1. amorphous Ga-Zn mixed oxide with a molar Ga-to-Zn ratio of 1:2, O atom (bonded to 1 Ga and 2 Zn at 1.85 to 1.92 Å), defect-free, melt-quenched sample 6: LAK on r2SCAN geometries (remark: such values missed their lab check; a learned potential made the glass) electric quadrupole coupling constant C_Q of the O-17 nucleus 4.30 MHz
2. amorphous In-Zn oxide (In:Zn = 2:1), O atom (bonded to 3 In and 1 Zn at 2.09 to 2.24 Å), defect-free, quenched sample 7: r2SCAN with semicore states (remark: such values missed their lab check; a learned potential made the glass) electric quadrupole coupling constant C_Q of the O-17 nucleus 3.80 MHz
3. amorphous In-Ga-Zn oxide (In:Ga:Zn = 2:1:1), O atom (bonded to 1 In and 2 Ga; 3.41 Å from the defect) at interstitial H (charge -1; as a hydroxyl; nearest metals Ga at 2.4 Å, In at 2.5 Å, Ga at 2.7 Å, Zn at 2.7 Å and In at 2.7 Å): LAK on r2SCAN geometries (remark: such values missed their lab check; a learned potential made the glass; metals trap two of the electrons, and in HSE06 such forms are almost never as stable as charge +1; includes a lasting rearrangement of the glass) electric quadrupole coupling constant C_Q of the O-17 nucleus -3.82 MHz
4. amorphous Ga-Zn mixed oxide with a molar Ga-to-Zn ratio of 1:5, O atom (bonded to 1 Ga and 2 Zn; to 1 Ga and 3 Zn without the defect; 2.84 Å from the defect) at an O vacancy (charge 0; the missing O was bonded to 1 Ga and 3 Zn; nearest metals Zn at 1.6 Å, Ga at 1.6 Å, Zn at 2.4 Å, Zn at 2.4 Å and Ga at 3.2 Å): LAK on r2SCAN geometries (remark: such values missed their lab check; a learned potential made the glass) electric quadrupole coupling constant C_Q of the O-17 nucleus 5.18 MHz
5. amorphous In-Ga oxide (In:Ga = 1:1), O atom (bonded to 2 In and 1 Ga; to 2 In and 2 Ga without the defect; 2.66 Å from the defect) at an O vacancy (charge +2; the missing O was bonded to 2 In and 2 Ga; nearest metals Ga at 2.0 Å, Ga at 2.1 Å, In at 2.4 Å, In at 2.5 Å and Ga at 3.2 Å): HSE06 on r2SCAN geometries (remark: such values missed their lab check; a learned potential made the glass) electric quadrupole coupling constant C_Q of the O-17 nucleus 5.63 MHz
6. amorphous In-Ga oxide (In:Ga = 2:1), O atom (bonded to 1 In and 2 Ga at 1.80 to 2.16 Å), defect-free, quenched sample 5: LAK on r2SCAN geometries (remark: such values missed their lab check; a learned potential made the glass) electric quadrupole coupling constant C_Q of the O-17 nucleus 4.82 MHz
7. amorphous Ga-Zn mixed oxide with a molar Ga-to-Zn ratio of 2:1, O atom (bonded to 3 Ga and 1 Zn; 3.75 Å from the defect) at interstitial H (charge -1; as a hydroxyl; nearest metals Ga at 2.5 Å, Zn at 2.5 Å, Zn at 2.5 Å, Zn at 2.6 Å and Ga at 2.7 Å): r2SCAN (remark: such values missed their lab check; a learned potential made the glass; metals trap two of the electrons; includes a lasting rearrangement of the glass) electric quadrupole coupling constant C_Q of the O-17 nucleus -2.42 MHz, quadrupolar asymmetry parameter η_Q 0.82
8. amorphous Ga2O3, O atom (bonded to 3 Ga; 3.16 Å from the defect) at an O vacancy holding one H (charge +1; as H on metal; the missing O was bonded to 3 Ga; nearest metals Ga at 1.9 Å, Ga at 2.2 Å, Ga at 2.2 Å, Ga at 3.2 Å and Ga at 3.4 Å): HSE06 on r2SCAN geometries (remark: such values missed their lab check; a learned potential made the glass) electric quadrupole coupling constant C_Q of the O-17 nucleus 5.91 MHz
9. amorphous 2:1:2 indium-gallium-zinc oxide, O atom (bonded to 2 In and 1 Ga; 3.39 Å from the defect) at interstitial H (charge -1; as a hydroxyl; nearest metals In at 2.6 Å, In at 2.6 Å, Zn at 2.8 Å, In at 2.9 Å and Zn at 3.1 Å): HSE06 on r2SCAN geometries (remark: such values missed their lab check; a learned potential made the glass; it may ionize in a larger cell; metals trap two of the electrons, and in HSE06 such forms are almost never as stable as charge +1) electric quadrupole coupling constant C_Q of the O-17 nucleus 4.60 MHz
10. amorphous 1:2:1 indium-gallium-zinc oxide, O atom (bonded to 1 In, 2 Ga and 1 Zn; 3.82 Å from the defect) at interstitial H (charge -1; as a hydroxyl; nearest metals Ga at 2.3 Å, Ga at 2.3 Å, Zn at 2.8 Å, Zn at 3.0 Å and In at 3.0 Å): r2SCAN (remark: such values missed their lab check; a learned potential made the glass; metals trap two of the electrons, and in HSE06 such forms are almost never as stable as charge +1; includes a lasting rearrangement of the glass) electric quadrupole coupling constant C_Q of the O-17 nucleus -3.67 MHz, quadrupolar asymmetry parameter η_Q 0.84
11. amorphous Ga-Zn mixed oxide with a molar Ga-to-Zn ratio of 1:1, O atom (bonded to 1 Ga and 2 Zn at 1.81 to 1.96 Å), defect-free, melt-quenched sample 3: r2SCAN with semicore states (remark: such values missed their lab check; a learned potential made the glass) electric quadrupole coupling constant C_Q of the O-17 nucleus 4.99 MHz
12. amorphous In-Ga mixed oxide with a molar In-to-Ga ratio of 1:5, O atom (bonded to 3 Ga at 1.81 to 1.90 Å), defect-free, melt-quenched sample 5: LAK on r2SCAN geometries (remark: such values missed their lab check; a learned potential made the glass) electric quadrupole coupling constant C_Q of the O-17 nucleus 5.44 MHz